First-principles data

compound & symmetry & functional & V/N [Å³ per atom] \\
\hline
tetragonal GaNSr & No. 129 & DFT (r2SCAN) & 18.8 \\
hexagonal CaGa₆NiPd₃ & No. 187 & DFT-PBEsol & 16.1 \\